Simulation summary

We ran DFT-r2SCAN on Na<sub>2</sub>InFeO<sub>4</sub> (space group P2/m, monoclinic) and found that its mean distance between the indium site and the 6 closest atoms is 2.180 Å.
When Ga<sub>2</sub>In<sub>2</sub>Se<sub>3</sub>Te<sub>3</sub> (space group P2/m, monoclinic) is calculated with r²SCAN+D3(BJ), the mean distance between the indium site and the 6 closest atoms is 2.839 Å.